Cu(acac)2 adsorbed on bare Cu(111), 0.67 intact molecules per nm²
functional: r2SCAN+rVV10
shortest bond from adsorbate Cu to surface Cu: 2.50 Å
shortest bond from adsorbate C to surface Cu: 2.27 Å
shortest bond from adsorbate O to surface Cu: 2.22 Å
largest change in Cu-O bond length on adsorption: 0.174 Å
largest change in C-C bond length on adsorption: 0.050 Å
largest change in C-O bond length on adsorption: -0.026 Å

Cu(C2H5) adsorbed on Al-terminated θ-CuAl2(001)
functional: rev-vdW-DF2
shortest bond from adsorbate Cu to surface Cu: 2.42 Å
shortest bond from adsorbate Cu to surface Al: 2.54 Å
Cu-C bond length within the adsorbate: 1.96 Å
longest C-H bond length within the adsorbate: 1.11 Å
C-C bond length within the adsorbate: 1.53 Å